r²SCAN gives Cd4SSe3 [P-4m2] a lowest optical phonon at the zone centre (negative if imaginary) of 38.55 cm⁻¹, a mean lattice thermal conductivity at 300 K of 7.792 W/(m K), a lattice thermal conductivity across the c axis at 300 K of 7.935 W/(m K), a lattice thermal conductivity along the c axis at 300 K of 7.507 W/(m K) and a mean lattice thermal conductivity at 300 K with a single isotope of each element of 8.001 W/(m K).

r²SCAN gives 2H-AgAlO2 (uniaxial [0001] strain of +3%, laterally clamped) a lowest optical phonon at the zone centre (negative if imaginary) of 58.32 cm⁻¹, a mean electronic relative permittivity of 5.455, a long-wavelength refractive index (mean over directions) of 2.336 and a birefringence (extraordinary less ordinary index) of 0.014.

EAM (force field) gives Ti4CoAg [P4/mmm] (remark: doubtful: it relaxed to a cell whose proportions differ from the given one's by over 8%) a lowest optical phonon at the zone centre (negative if imaginary) of 77.36 cm⁻¹.

GGA-PBEsol gives MgBeGe2As4 [I-4] (on the lattice of MgBeSi2As4) a lowest optical phonon at the zone centre (negative if imaginary) of 64.70 cm⁻¹.

r²SCAN gives BaMgO2 [P3_121] a lowest optical phonon at the zone centre (negative if imaginary) of 85.07 cm⁻¹, a mean lattice thermal conductivity at 300 K of 4.337 W/(m K), a lattice thermal conductivity across the c axis at 300 K of 4.267 W/(m K), a lattice thermal conductivity along the c axis at 300 K of 4.476 W/(m K) and a mean lattice thermal conductivity at 300 K with a single isotope of each element of 4.358 W/(m K).

r²SCAN predicts that WGe2 [I4/mmm] (+2% isotropic strain within the (001) plane) has a lowest optical phonon at the zone centre (negative if imaginary) of 148.3 cm⁻¹.

LDA gives RbCl2F [P4/mmm] (under uniaxial strain of +1% in the [100] direction) a lowest optical phonon at the zone centre (negative if imaginary) of 47.14 cm⁻¹.

GGA-PBEsol predicts that SbFeO3 [Pm] (remark: not the ground state) has a lowest optical phonon at the zone centre (negative if imaginary) of -72.51 cm⁻¹.

GGA-PBEsol predicts that HfV2O4 [I41/amd] has a lowest optical phonon at the zone centre (negative if imaginary) of -119.9 cm⁻¹.

PET-OMAD-S (machine-learned potential) gives Sr2CuO3 [Immm] a lowest optical phonon at the zone centre (negative if imaginary) of 117.4 cm⁻¹.

GGA-PBEsol gives FeB [Cmcm] a lowest optical phonon at the zone centre (negative if imaginary) of 233.0 cm⁻¹.

r2SCAN+rVV10 predicts that InAlS2 [Cm] has a lowest optical phonon at the zone centre (negative if imaginary) of 32.37 cm⁻¹.